DFT results

Q: What does PBE0-D3(BJ) give for the gas-phase reaction HN(CH3)2 → CH3NHCH2 + H (remark: not checked against measurements)?
A: The enthalpy of reaction at 298 K is 368.1 kJ/mol and the reaction entropy ΔS at T = 298 K and p = 1 bar is 126 J/(mol K).

Q: What does r2SCAN-D4//ωB97X-D3(BJ) give for the gas-phase silylation Pt(acac)2 + SiH4 → Pt(SiH3)(acac) + Hacac (Hacac: acetylacetone (enol), acac: acetylacetonate) (remark: not checked against measurements; a species has a lower, rearranged form)?
A: The ΔH_rxn at 298 K is 110.5 kJ/mol.

Task: estimate the ωB97M(2)//PBE0-D3(BJ) result for the gas-phase reaction ZnH(NMe2) → ZnH2 + MeN=CH2 (remark: not checked against measurements).
Answer: enthalpy of reaction at 298 K 109.9 kJ/mol

Q: What does PW6B95-D3(BJ)//ωB97X-D3(BJ) give for the gas-phase protolysis CoCp(CO)2 + N2H4 → Co(NH2NH)(CO)2 + CpH (remark: the same calculation in ωB97M-V missed its lab check on transition metals' reaction enthalpies)?
A: The ΔH_rxn at 298 K is 112.8 kJ/mol.

Q: What does optB88-vdW//PBE0-D3(BJ) give for the gas-phase reaction N2O → N2 + O (remark: not checked against measurements)?
A: The enthalpy of reaction at 298 K is 240.3 kJ/mol.

Q: What does r2SCAN-D4//ωB97X-D3(BJ) give for the gas-phase reaction Hf(CH3O)3Cp + C6H5OH → Hf(OC6H5)(CH3O)2Cp + CH3OH (second reactant: a molecular model of a phenolic hydroxyl; surface modeled: an oxidised carbon mask, or a resist) (remark: not checked against measurements)?
A: The ΔH_rxn at 298 K is -9.9 kJ/mol.

Q: What does PBE0-D3(BJ)//ωB97X-D3(BJ) give for the gas-phase addition MoO2Cl2 + HCl → MoO(OH)Cl3 (remark: not checked against measurements)?
A: The ΔH_rxn at 298 K is 1.6 kJ/mol.

Q: What does ωB97M(2)//PBE0-D3(BJ) give for the gas-phase reaction Al(N(CH3)2)I2 → AlHI2 + CH3NCH2 (remark: not checked against measurements)?
A: The enthalpy of reaction at 298 K is 187.9 kJ/mol.

Task: estimate the PW6B95-D3(BJ)//ωB97X-D3(BJ) result for gas-phase abstraction from SiBr₄ by SiCl₃ to form SiBr₃ and SiBrCl₃.
Answer: ΔH_rxn at 298 K -16.0 kJ/mol

Task: estimate the PBE0-D3(BJ) result for the gas-phase reaction BH2(SiH3) → BH + SiH4 (remark: not checked against measurements).
Answer: enthalpy of reaction at 298 K 348.6 kJ/mol and reaction entropy ΔSr (298 K, 1 bar) 105 J/(mol K)

Task: estimate the PBE0-D3(BJ)//ωB97X-D3(BJ) result for the gas-phase ligand exchange BCl3 + Al(CH3)3 → BCl2CH3 + Al(CH3)2Cl (remark: not checked against measurements).
Answer: ΔH_rxn at 298 K -113.0 kJ/mol

Task: estimate the ωB97M(2)//PBE0-D3(BJ) result for the gas-phase reaction Mo(acac)3 + NH3 → Mo(NH2)(acac)2 + Hacac (acac: acetylacetonato) (remark: not checked against measurements).
Answer: enthalpy of reaction at 298 K 166.1 kJ/mol